Computed values

Crystal; Symmetry; System; Theory; Remark; Result
WTeSe; C2/m, #12; -; rev-vdW-DF2; -; "density 9.09 g/cm³; energy above competing phases 16 meV/atom; states at Fermi level 0.25 per eV per atom"
LaAl2Si2; P-3m1, #164; -; r2SCAN; -; volume 21.8 Å³/atom
ZnBeO2; Pna2_1, #33; -; r2SCAN+rVV10; -; energy of formation -2.32 eV/atom
LiAlTe2; I-42d, #122; -; AMSET without the carriers' screening of phonons (r2SCAN's bands fitted to HSE06's, with spin-orbit coupling); -; "mobility of electrons at 300 K by AMSET 128 cm²/(V s); peak power factor with electrons at 300 K by AMSET 9.3 μW/(cm K²); Seebeck coefficient with 10¹⁹ electrons per cm³ at 300 K by AMSET -232 μV/K; peak figure of merit with electrons at 300 K for an assumed lattice 0.21; mobility of electrons at 300 K by AMSET along the second-best axis 131 cm²/(V s); rate at which polar phonons scatter electrons in the pure crystal at 300 K 31.9 per ps"
ZnAl2O4 spinel; -; -; r2SCAN with independent particles and HSE06's gap; -; "Abbe number 69.2; spread of the onset of absorption between polarisations 0.00 eV; electronic permittivity by independent particles 3.02; limiting solar efficiency of a film 500 nm thick 0.0 %; absorption coefficient at 589 nm 0.00 per μm"
Ti4CN3; Cmmm, #65; -; r2SCAN; -; energy of formation -1.73 eV/atom
GdVO4; I4_1/amd, #141; -; r2SCAN; -; "free path beyond which half of the heat is carried at 300 K by the Boltzmann equation in r2SCAN 38.3 nm; share of the heat-carrying phonons' scattering that is by four-phonon collisions at 300 K by the Boltzmann equation in r2SCAN 6.0 %"
O'3-NaNiO2; -; temperature: 300, grain: 20; Boltzmann equation in r2SCAN+U; without scattering by spins; "mean lattice thermal conductivity at 300 K by the Boltzmann equation in r2SCAN+U 17.04 W/(m K); lattice thermal conductivity in its worst direction at 300 K by the Boltzmann equation in r2SCAN+U 8.30 W/(m K); ratio of the best direction's lattice thermal conductivity to the worst's at 300 K by the Boltzmann equation in r2SCAN+U 3.57; mean lattice thermal conductivity in r2SCAN+U at 300 K in grains of 20 nm 8.52 W/(m K)"
(100) tau-MnAl surface; P4/mmm, #123; -; r2SCAN; -; work function 4.10 eV
NiAsO3; P-31m, #162; -; HSE06; -; theoretical least direct gap 3.86 eV
SrFeP2O7; P21/c; -; r2SCAN+U; -; theoretical band gap 3.47 eV
Bi6MoO12; R-3; -; r2SCAN; -; "lattice thermal conductivity along a at 300 K by the Boltzmann equation in r2SCAN 1.08 W/(m K); lattice thermal conductivity along b at 300 K by the Boltzmann equation in r2SCAN 1.08 W/(m K); lattice thermal conductivity along c at 300 K by the Boltzmann equation in r2SCAN 1.55 W/(m K); free path beyond which half of the heat is carried at 300 K by the Boltzmann equation in r2SCAN 6.7 nm; mean lattice thermal conductivity with one isotope of each element at 300 K by the Boltzmann equation in r2SCAN 1.24 W/(m K); share of the heat-carrying phonons' scattering that is by four-phonon collisions at 300 K by the Boltzmann equation in r2SCAN 20.9 %"